Simulation summary

## AgAu3O4 in P-1, P-1 order with 43% unlike pairs
SOGGA results
remark: doubtful: it includes the strain energy of another functional's geometry
total energy with respect to the P-1 configuration with 46% unlike-atom pairs: -1.764 meV atom⁻¹